Computed values

a-HfO$_{2}$ (6.7 OH/nm²), reaction O-H* + HfCp(OMe)3 → O-Hf(C5H5)(OMe)2* + MeOH (HfCp(OMe)3 = (cyclopentadienyl)trimethoxohafnium) at a full inhibitor layer of aniline (bound by aniline + OH* → C6H6N* + H2O; 4.2 per nm²), less one molecule per cell,, 1.19 nm² supercell by ωB97M-V//r2SCAN+rVV10 (remark: not checked against measurements; one patch of a glass that a learned potential made; the top may be a constrained point on the way into the layer) => E$_{TS}$ relative to the separated reactants -0.51 eV, E$_{TS}$(inhibited) − E$_{TS}$(uninhibited), each at its best site 1.54 eV